| Crystal | Space group | Method | Remark | Result |
|---|---|---|---|---|
| cubic RhNiCuSn | #216 | PBEsol | doubtful: the cell is unstable against strain in DFT | elastic modulus C<sub>11</sub> 160.2 GPa; elastic modulus C<sub>12</sub> 200.9 GPa; elastic modulus C<sub>44</sub> 92.72 GPa |
| cubic MnRhPtAl | #216 | PBEsol | doubtful: the cell is unstable against strain in DFT | elastic modulus C<sub>11</sub> 169.7 GPa; elastic modulus C<sub>12</sub> 226.6 GPa; elastic modulus C<sub>44</sub> 117.6 GPa |
| CsZnSb | F-43m | PET-OMat-S (machine-learned potential) | doubtful: the cell is unstable against strain in DFT | elastic modulus C<sub>11</sub> 47.68 GPa; elastic modulus C<sub>12</sub> 2.71 GPa; elastic modulus C<sub>44</sub> -37.05 GPa |
| rhombohedral Hf<sub>2</sub>GaGe<sub>3</sub> | #166 | PBEsol | doubtful: the cell is unstable against strain in DFT | elastic modulus C<sub>11</sub> 95.55 GPa; elastic modulus C<sub>12</sub> 108.1 GPa; elastic modulus C<sub>13</sub> 78.23 GPa; elastic modulus C<sub>33</sub> 195.3 GPa; elastic modulus C<sub>44</sub> 9.95 GPa |
| Mg3Sr3As4P2 | P-62m | MACE-MPA-0 (machine-learned potential) | doubtful: the cell is unstable against strain in DFT | elastic modulus C<sub>11</sub> 95.27 GPa; elastic modulus C<sub>12</sub> 45.02 GPa; elastic modulus C<sub>13</sub> 28.03 GPa; elastic modulus C<sub>33</sub> 88.66 GPa; elastic modulus C<sub>44</sub> -1.52 GPa |
| MgPtNiAl | F-43m | EAM (force field) | - | elastic modulus C<sub>11</sub> 71.96 GPa; elastic modulus C<sub>12</sub> 107.7 GPa; elastic modulus C<sub>44</sub> 40.68 GPa |
| tetragonal ordered Mg<sub>0.5</sub>Zn<sub>0.5</sub>SnSe<sub>2</sub> | #111 | PBEsol | doubtful: the cell is unstable against strain in DFT | elastic modulus C<sub>11</sub> 41.79 GPa; elastic modulus C<sub>12</sub> 36.94 GPa; elastic modulus C<sub>13</sub> 41.63 GPa; elastic modulus C<sub>33</sub> 63.74 GPa; elastic modulus C<sub>44</sub> -46.23 GPa |
| rhombohedral PbRhCl<sub>6</sub> | #166 | SevenNet-l3i5 (machine-learned potential) | doubtful: it relaxed to a cell whose proportions differ from the given one's by over 8% | elastic modulus C<sub>11</sub> 16.01 GPa; elastic modulus C<sub>12</sub> 8.78 GPa; elastic modulus C<sub>13</sub> 12.53 GPa; elastic modulus C<sub>33</sub> 57.07 GPa; elastic modulus C<sub>44</sub> 7.41 GPa |
| tetragonal ordered CuIn<sub>0.5</sub>Ga<sub>0.5</sub> | #123 | MACE-MPA-0 (machine-learned potential) | - | elastic modulus C<sub>11</sub> 71.84 GPa; elastic modulus C<sub>12</sub> 82.56 GPa; elastic modulus C<sub>13</sub> 72.58 GPa; elastic modulus C<sub>33</sub> 96.25 GPa; elastic modulus C<sub>44</sub> 9.50 GPa |
| D022 MoNi3 | I4/mmm | EAM (force field) | - | elastic modulus C<sub>11</sub> 136.1 GPa; elastic modulus C<sub>12</sub> 198.0 GPa; elastic modulus C<sub>13</sub> 127.3 GPa; elastic modulus C<sub>33</sub> 159.5 GPa; elastic modulus C<sub>44</sub> 90.42 GPa |
| tetragonal AgCuSn<sub>2</sub> | #123 | PET-OMat-S (machine-learned potential) | - | elastic modulus C<sub>11</sub> 76.90 GPa; elastic modulus C<sub>12</sub> 56.32 GPa; elastic modulus C<sub>13</sub> 46.53 GPa; elastic modulus C<sub>33</sub> 89.92 GPa; elastic modulus C<sub>44</sub> -3.53 GPa |
| tetragonal MgZr<sub>2</sub>Ir<sub>3</sub> | #123 | PET-OMAD-S (machine-learned potential) | doubtful: the cell is unstable against strain in DFT | elastic modulus C<sub>11</sub> 187.3 GPa; elastic modulus C<sub>12</sub> 226.2 GPa; elastic modulus C<sub>13</sub> 113.0 GPa; elastic modulus C<sub>33</sub> 255.6 GPa; elastic modulus C<sub>44</sub> 75.26 GPa |